| Compound | Functional | Remark | Reaction energy at infinite separation of the adsorbed species [eV] |
|---|---|---|---|
| reaction SiOH* → OH* + Si* on Si-terminated tetragonal WSi2(112) | optB88-vdW//rev-vdW-DF2 | not checked against measurements | -0.60 |